Calculated properties

Within DFT (r2SCAN), an O atom (bonded to 1 In and 2 Ga; 2.11 Å from the defect) at interstitial H (charge +1; as a hydroxyl; nearest metals In at 2.6 Å, In at 2.6 Å, Zn at 2.8 Å, Ga at 3.0 Å and Ga at 3.0 Å) in low-density amorphous structure of InGaZnO4 at 5.53 grams per cubic centimetre (remark: not checked against measurements; a learned potential made the glass; without the cell's charged background, about 0.2 eV higher per unit of positive charge; with the core hole its sign may differ) is found to have an initial-state O 1s core-level shift (CLS) from the mean O binding energy in the defect-free film of 0.22 eV and an O 1s binding energy shift in the initial-state approximation, relative to the same atom without the defect of 0.30 eV.